{"compound": "a W vacancy near the interface of amorphous HfO2 on monolayer WS2", "system": "3.1 Å into the monolayer WS2 from interface 2, at a site bonded to 6 S", "method": "HISS", "remark": "one site in one model; one charge is only metastable; includes a wider rearrangement of the stack; not converged with the cell's size; a broken-symmetry spin state; the same calculation in HSE06 missed its lab check", "(+4/+3) charge transition level above the VBM of monolayer WS2 [eV]": -0.29}